Simulation summary

## Cs6AgAuO2 in No. 187
PBEsol results
mean electronic relative permittivity: 5.143
long-wavelength refractive index (mean over directions): 2.268

## Rb2SCl4IBr in No. 107
HSE06 results
calculated smallest direct gap: 2.597 eV

## BaPdCuGa in No. 160, -1.5% biaxial strain parallel to (0001)
r2SCAN results
remark: doubtful
energy relative to the unstrained cell: 5.573 meV/atom

## SrPbSe2 in No. 123
r2SCAN0 results
calculated band gap: 2.2 eV

## CaBiBS4 in C2/m
rev-vdW-DF2 results
energy of formation: -1.0 eV/atom

## ZrRuNiIn in No. 216
BEEF-vdW results
lowest optical phonon at the zone centre (negative if imaginary): 146.1 cm⁻¹

## Rb2HfCl2I4 in No. 12
MS0 results
volume: 39 Å³/atom

## BiGa3Se6 in No. 6
rVV10 results
volume: 27 Å³/atom

## MgZrNi2 in Fm-3m, +2.25% shear strain between [001] and [110]
PBEsol results
lowest optical phonon at the zone centre (negative if imaginary): 110.4 cm⁻¹

## Hf2RhAu3 in No. 99
HSE06 results
bulk modulus: 176 GPa

## cubic BaFeO3 in Pm-3m
rSCAN results
density of states within about 0.4 eV of the Fermi level: 0.165 states/eV per atom
spin polarisation near the Fermi level: 29.67 %
largest spin moment on one atom: 3.447 μB

## epsilon1-Cu3Ge in No. 59, -0.75% biaxial strain parallel to (001)
r2SCAN results
volume: 12 Å³/atom

## Sc2Rh6B in No. 225
HSE06 results
volume: 14 Å³/atom

## Pb3Ge5 in No. 38, +2.25% (010) biaxial strain, out-of-plane dimension fixed
HSEsol+SOC results
calculated band gap: 0.0 eV

## BaCa3Sn8 in No. 155
HSE06 results
energy of formation: -0.3 eV/atom

## BaMnWO6 in No. 149, -2% uniaxial strain parallel to [11-20]
HSE06 results
lowest optical phonon at the zone centre (negative if imaginary): 73.86 cm⁻¹